## SnSe2(0001) (P-3m1) on a SnO2(110) (P42/mnm) substrate, lattice match 2
r2SCAN+rVV10 with HSE06 band edges results
valence offset (film less substrate): 2.46 eV
conduction offset (film less substrate): 0.873 eV

## Rb2S3(010) (Cmc21) on a WO3(001) (P4/nmm) substrate
r2SCAN+rVV10 with HSE06 band edges results
valence offset (film less substrate): 1.37 eV
conduction offset (film less substrate): 2.10 eV

## AuBr(001) (P42/ncm) on a Si3N4(10-10) (P63/m) substrate
r2SCAN+rVV10 results
work of separation: 0.375 J/m²
shortest distance across: 2.23 Å
interface dipole: -1.00 eV

## Ama2 Sr2GeSe4(010) on I-42d CuGaS2(110), fit 2
r2SCAN+rVV10 with HSE06 band edges results
valence offset (film less substrate): -0.544 eV
conduction offset (film less substrate): -0.0948 eV

## Cr(100) (Im-3m) on a LaSe(100) (Fm-3m) substrate
r2SCAN+rVV10 results
work of separation: 1.17 J/m²
shortest distance across: 3.15 Å
contact potential: 1.48 eV

## Fm-3m Rb2S(111) on Fd-3m Ge(111), fit 3
r2SCAN+rVV10 with HSE06 band edges results
valence offset (film less substrate): -0.555 eV
conduction offset (film less substrate): 1.73 eV

## KMgF3(100) (Pm-3m) on an InAs(100) (F-43m) substrate
r2SCAN+rVV10 with HSE06 band edges results
valence offset (film less substrate): -5.61 eV
conduction offset (film less substrate): 3.89 eV

## YCu5(11-21) (P6/mmm)/BeAl2O4(010) (Pnma) interface
r2SCAN+rVV10 with HSE06 band edges results
remark: this method failed a lab check: a barrier's change between two metals on one substrate
electron barrier: 3.28 eV
hole barrier: 5.13 eV

## Cmce Ba5Sb4(001) on Fm-3m BaSe(100), fit 2
r2SCAN+rVV10 with HSE06 band edges results
valence offset (film less substrate): 1.59 eV
conduction offset (film less substrate): -0.359 eV

## MgHgSn2P4 (space group I-4)
G0W0 with spin-orbit coupling results
calculated band gap: 1.3 eV

## Ca(111) (Fm-3m) on a Bi2Te2Se(0001) (R-3m) substrate
r2SCAN+rVV10 results
remark: this method failed a lab check: work of separation
work of separation: 1.42 J/m²

## AlOs/a-Al2O3 gate stack
r2SCAN with HSE06 band edges results
remark: a learned potential made the glass; doubtful
hole barrier: 4.39 eV

## IrO2(100) (P42/mnm) on a Mg2Ge(110) (Fm-3m) substrate
r2SCAN+rVV10 results
remark: this method failed a lab check: work of separation
work of separation: 3.43 J/m²

## MgBr2(0001) (P-3m1) on a La4Ti3O12(0001) (R-3) substrate
r2SCAN+rVV10 results
work of separation: 0.319 J/m²
shortest distance across: 3.28 Å
interface dipole: 0.0807 eV

## NbB2(0001) (P6/mmm) on a Pr(0001) (P63/mmc) substrate
r2SCAN+rVV10 results
work of separation: 3.79 J/m²
shortest distance across: 2.59 Å
contact potential: 3.09 eV

## Cu(Ca) alloy at 900 K
r2SCAN results
free energy of segregation to grain boundaries: -1.30 eV
segregation energy at the deepest site: -1.51 eV
volume added per dissolved atom: 14.2 Å³

## Ti2AlN(0001) (P63/mmc)/BaHI(001) (P4/nmm) interface
r2SCAN+rVV10 with HSE06 band edges results
remark: this method failed a lab check: a barrier's change between two metals on one substrate
electron barrier: 0.874 eV
hole barrier: 2.62 eV

## P63/mmc BN(0001) on F-43m YNiBi(110)
r2SCAN+rVV10 with HSE06 band edges results
valence offset (film less substrate): -3.69 eV
conduction offset (film less substrate): 1.60 eV

## Ti3Al(10-10) (P63/mmc) on a HfN(100) (Fm-3m) substrate
r2SCAN+rVV10 results
work of separation: 3.18 J/m²
shortest distance across: 2.18 Å
contact potential: 1.52 eV

## BiVO4(010) (Pbcn) on a BAs(110) (F-43m) substrate
r2SCAN+rVV10 with HSE06 band edges results
valence offset (film less substrate): -3.13 eV
conduction offset (film less substrate): -1.34 eV

## ZnS0.375Te0.625/Cd0.75Mg0.25S heterostructure, pseudomorphic on MgSe(001)
HSE06 + SOC results
electron barrier from the first layer into the second: -0.579 eV
hole barrier from the first layer into the second: 1.26 eV
calculated first layer's gap: 1.80 eV
calculated second layer's gap: 2.49 eV

## HfPb on amorphous ZrO2
r2SCAN results
remark: a learned potential made the glass; this method failed a lab check: effective work function on HfO₂
effective work function: 3.64 eV

## Pt(001)/Li2O(111)
r2SCAN+rVV10 with HSE06 band edges results
electron barrier: 4.63 eV

## Nb(110) (Im-3m)/BiInO3(100) (Pna21) interface
r2SCAN+rVV10 with HSE06 band edges results
remark: this method failed a lab check: a barrier's change between two metals on one substrate
electron barrier: 1.61 eV
hole barrier: 2.23 eV